Simulation summary

Task: estimate the r²SCAN result for an In atom (bonded to 6 O at 2.06 to 2.60 Å) in amorphous In-Ga-Zn oxide (In:Ga:Zn = 3:1:1) (defect-free, quenched sample 3) (remark: such values missed their lab check, which had only other elements; a learned potential made the glass).
Answer: nuclear quadrupole interaction constant C_Q(¹¹⁵In) 224 MHz and asymmetry parameter η of the electric field gradient tensor 0.37

Task: estimate the HSE06-D3(BJ)//r²SCAN+rVV10 result for the reaction Mg(C5H5)2(g) + NH2* → NH(MgC5H5)* + C5H6(g) (exchange with a surface group; the two bonds swap partners) at a surface Ga atom on otherwise clean (101̄0)-oriented Al₀.₂₅Ga₀.₇₅N surface (H bonded to a neighbouring N, A = 1.29 nm² per cell) (remark: not checked against measurements; a higher saddle may lie on the way; crowded by its periodic images; one random arrangement of the alloy; the saddle covers only a later part of the step).
Answer: barrier height with respect to the start of the path 1.75 eV, TS energy vs. separated reactants -2.07 eV and E_b,rev referenced to the adsorbed products 0.64 eV

Q: What does RPBE give for a single Cu adatom on Cu(100) (unreacted with the surface) (remark: the same calculation in r2SCAN+rVV10 missed its lab check)?
A: The −E_ads, relative to the free atom (positive for stable adsorption) is 2.49 eV.

Task: estimate the optB88-vdW//rev-vdW-DF2 result for Al(C2H5)2(dmap) adsorbed on Al-terminated θ-CuAl2(001) (dmap: 1-dimethylamino-2-propoxide) (remark: the same calculation in rev-vdW-DF2 missed its lab check on binding energies).
Answer: harmonic free energy of adsorption at 10 Pa and 200 °C -0.44 eV, harmonic free energy of adsorption at 10 Pa and 300 °C -0.14 eV and harmonic free energy of adsorption at 10 Pa and 400 °C 0.15 eV

Task: estimate the r²SCAN result for the Ti–C complex, with Ti substituting for Al and C sitting off-center in the Ni vacancy, in nickel monoaluminide (NiAl) (Pm3̄m) (CsCl structure, 108-atom host supercell, relaxed distance 1.96 Å, ideal site distance 2.48 Å, 3 common host neighbors, C with 1 Ni and 3 Al neighbors).
Answer: closest C-Ni contact 1.94 Å and displacement of C from the ideal lattice site 1.18 Å

Q: What does r²SCAN on HSE06 geometries give for the V_{O}–N_{O} pair in IGZO (InGaZnO₄) (P2/m) (Ga and Zn ordered in rows, charge 0, spin 1/2, on the O site with 2 Ga and 2 Zn at a mean 1.99 Å and the O site with 2 Ga and 2 Zn at a mean 2.03 Å, about C1 symmetry, nucleus: In with 6 O at 2.14 to 2.22 Å, 3.6 Å from the atom with the most spin) (remark: this charge is never the stable one)?
A: The Voronoi atomic spin population ρ is 0.004 electrons.

Task: estimate the r²SCAN result for gallium(III) arsenide (GaAs) (F4̄3m) (sheared along [110] on (001), cell otherwise free to relax).
Answer: Ga-As bond length (most elongated bond of this type) under a shear strain of 17.5% 2.579 Å, Ga-As bond length (most elongated bond of this type) under a shear strain of 21% 2.612 Å, Ga-As bond length (most elongated bond of this type) under a shear strain of 24.5% 2.655 Å, Ga-As bond length (most elongated bond of this type) under a shear strain of 28% 2.711 Å, Ga-As bond length (most elongated bond of this type) under a shear strain of 31.5% 2.783 Å and Ga-As bond length (most elongated bond of this type) under a shear strain of 35% 3.028 Å

Q: What does optB88-vdW//rev-vdW-DF2 give for Ru(dmpd)2 adsorbed on Ru(0001) (dmpd: 2,4-dimethylpentadienyl) (remark: the same calculation in rev-vdW-DF2 missed its lab check)?
A: The E_ads (negative if bound) is -1.11 eV and the ΔE_f (vs. Ru(s), CH₄(g), H₂(g)) is 12.84 eV.

Q: What does GGA-PBEsol give for the band of the bend of NH bonded to two Si (the lower in wavenumber of 2 such; one mode per cell) at the reacting site before the step N-H* + Hf(NMe2)4 → N-Hf(NMe2)3* + HNMe2 on β-Si₃N₄(0001) covered with NH₂ (6.0 nm⁻²) and NH (6.0 nm⁻²) (cell area 1.5 nm²) (remark: such values missed their lab check in r2SCAN+rVV10)?
A: The wave number (harmonic) is 821 1/cm.

Q: What does RPBE//rev-vdW-DF2 give for the reaction CH3CCH3* → CH3CCH2* + H* on W(110) (remark: not checked against measurements)?
A: The ΔE_rxn (species adsorbed separately) is -1.17 eV.

Q: What does ωB97M-V//ωB97X-D3(BJ) give for gaseous W(CO)5(NCMe) (name: (acetonitrile)pentacarbonyltungsten) (remark: not checked against measurements; far from the other functionals)?
A: The VIE is 7.12 eV and the adiabatic ionisation energy is 6.94 eV.

Q: What does r²SCAN+rVV10 give for wurtzite-type Al₀.₇₅Sc₀.₂₅N containing Zr at 18.8% of cation sites and charge-balancing cation vacancies at 6.25% of cation sites (cell and ions relaxed to zero stress, single Al₂₄Sc₁₂Zr₉N₄₈ SQS cell)?
A: The c-axis longitudinal speed of sound under open-circuit conditions is 7.57 km s⁻¹.

Task: estimate the r²SCAN-D4//ωB97X-D3(BJ) result for the gas-phase dissociative electron attachment e⁻ + Ti(NH2)(NMe2)2 → Ti(NMe2)2⁻ + NH2 (remark: not checked against measurements).
Answer: thermochemical onset at 0 K 3.78 eV

Task: estimate the r²SCAN result for 1.56 at.% Ga-substituted Ge (Fd-3m, impurity density 6.8×10²⁰ cm⁻³) (neutral dopants in a periodic supercell, undoped r2SCAN lattice parameters, without SOC, CBM taken at L) (remark: not checked against measurements).
Answer: hole Fermi energy measured down from the top of the valence band 0.323 eV and CBM position above E_F 0.746 eV

Q: What does r²SCAN give for a Zn atom (bonded to 4 O; 3.54 Å from the defect) at interstitial H (charge -1; as H on metal; nearest metals Zn at 1.7 Å, Zn at 1.8 Å, Zn at 1.9 Å, Ga at 3.1 Å and Ga at 3.5 Å) in amorphous Ga-Zn-O with Ga:Zn = 2:1 (remark: such values missed their lab check; a learned potential made the glass; usually not the lowest form at this charge; includes a lasting rearrangement of the glass)?
A: The electric quadrupole interaction constant C_Q(⁶⁷Zn) is 9.0 MHz and the asymmetry parameter η of the electric field gradient tensor is 0.72.

Task: estimate the HSE06 ΔSCF on r²SCAN geometries result for an O atom (neighbours Ga at 1.82 Å (which has 4 O), Ga at 1.90 Å (5 O), Ga at 1.97 Å (5 O)) in amorphous form of Ga₂O₃ (undefected host, quenched structure no. 3) (remark: not checked against measurements; a learned potential made the glass).
Answer: O 1s BE shift vs. mean O BE of the defect-free film -0.27 eV

Task: estimate the r²SCAN result for cleavage fracture on (111) planes in silicon carbide (SiC) (F4̄3m) (cleavage between adjacent Si and C planes spaced 1.89 Å apart) (remark: on a k-mesh that may miss the band edges).
Answer: theoretical energy gap E_g with the separation across the cleavage plane rigidly increased by 1.05 Å 0.38 eV, theoretical energy gap E_g with the separation across the cleavage plane rigidly increased by 1.4 Å 0.20 eV, theoretical energy gap E_g with the separation across the cleavage plane rigidly increased by 1.9 Å 0.31 eV, theoretical energy gap E_g with the separation across the cleavage plane rigidly increased by 2.6 Å 0.50 eV and theoretical energy gap E_g with the separation across the cleavage plane rigidly increased by 3.6 Å 0.39 eV

Q: What does rev-vdW-DF2//r²SCAN+rVV10 give for the etch step (*Si)3SiF + H2O(g) → (*Si)2SiF(OH) + *SiH (H2O breaking the Si-Si back bond) on Si(111) with a full layer of H, one on each top Si atom (1.15 nm² surface cell) (remark: r2SCAN+rVV10 missed its lab check on barriers)?
A: The barrier height measured from the adsorbed state is 1.65 eV, the E_TS relative to the separated reactants is 1.46 eV and the E_a,rev is 1.61 eV.

Task: estimate the r²SCAN+rVV10 on rescaled rev-vdW-DF2 geometries result for In in place of one W atom 3.1 Å below the Si-terminated tetragonal WSi2(112) surface (remark: the same calculation in rev-vdW-DF2 missed its lab check on pure metals; metastable, as a structure with a displaced host atom lies lower).
Answer: E_form(In_W) with respect to InH₃(g) − 3/2 H₂(g) and solid W 1.78 eV and energy of segregation from the corresponding site 5.1 Å deep to this site (negative if favorable) -0.55 eV

Task: estimate the scalar-relativistic r²SCAN result for an isolated pair of neutral Li and K atoms (lowest electronic state found).
Answer: energy of the highest occupied orbital at an internuclear distance of 1.2 Å -3.45 eV, energy of the highest occupied orbital at an internuclear distance of 1.3 Å -3.41 eV, energy of the highest occupied orbital at an internuclear distance of 1.4 Å -3.38 eV, energy of the highest occupied orbital at an internuclear distance of 1.5 Å -3.35 eV, energy of the highest occupied orbital at an internuclear distance of 1.6 Å -3.33 eV and energy of the highest occupied orbital at an internuclear distance of 1.8 Å -3.27 eV

Task: estimate the CCSD(T)//ωB97X-D3(BJ) result for gaseous C2N2 (name: cyanogen).
Answer: VIE 13.67 eV, adiabatic ionisation energy 13.36 eV and adiabatic EA 0.26 eV

Task: estimate the a collision-limit estimate on PBE0-D3(BJ) result for the gas-phase reaction Mo(tBu)F5 → MoF5 + tBu (remark: not checked against measurements; at the collision or kT/h limit).
Answer: log10 of an upper bound on the high-pressure rate constant in s⁻¹ at 400 °C 13.1

Q: What does GGA-PBEsol give for layered hexagonal AlN co-doped with 25 cat% Zn and 12.5 cat% Ta, held flat (cell and ions relaxed to zero stress, single Al₃₀Zn₁₂Ta₆N₄₈ SQS cell) (remark: not checked against measurements)?
A: The unit-cell dimension a is 3.361 Å and the lattice parameter c is 4.344 Å.

Q: What does r²SCAN+rVV10 give for the reaction AlMe3 → AlMe2* + Me* (AlMe3 = trimethylaluminium) at a full inhibitor layer of aniline (bound by aniline + OH* → C6H6N* + H2O; 4.5 per nm²) on amorphous Al2O3 with 7.2 OH per nm² (1.11 nm² cell) (remark: not checked against measurements; in the adsorbed product the ligand only bridges to the surface; one patch of a glass that a learned potential made; the slab has a lower form)?
A: The reaction energy before product desorption, relative to the separated reactants is 1.39 eV.